Simulation summary

Task: estimate the HISS result for a zirconium interstitial in monoclinic zirconium oxide (net magnetization 0 μB (q = +4), 1 μB (q = +3)) (remark: an unsure charge correction; from an extrapolated curve; such barriers missed their lab check, and real ones can be far lower).
Answer: classical electron capture barrier at charge +4 from the configuration coordinate diagram 0.85 eV

Task: estimate the HISS result for an iron substitutional on titanium in rutile (titania) (net magnetization 5 μB (q = -1), 4 μB (q = -2)) (remark: depends on the cell's size; the host also self-traps holes; such barriers missed their lab check, and real ones can be far lower).
Answer: classical hole-capture energy barrier from the crossing of the configuration-coordinate curves, initial charge -2 0.99 eV and nonradiative hole capture barrier in the Marcus approximation, charge state -2 before capture 1.01 eV

Q: What does HISS give for antisite gallium on the phosphorus sublattice in zinc blende gallium(III) phosphide (net magnetization 1 μB (q = -1), 0 μB (q = -2)) (remark: from an extrapolated curve; such barriers missed their lab check, and real ones can be far lower)?
A: The classical hole-capture energy barrier from the crossing of the configuration-coordinate curves, initial charge -2 is 1.61 eV.

Task: estimate the HISS result for a technetium substitutional on aluminum in alpha-aluminium oxide [R3̄c] (net magnetization 2 μB (q = +2), 3 μB (q = +1)) (remark: such barriers missed their lab check, and real ones can be far lower).
Answer: classical hole-capture energy barrier from the crossing of the configuration-coordinate curves, initial charge +1 0.00 eV and nonradiative hole capture barrier in the Marcus approximation, charge state +1 before capture 0.00 eV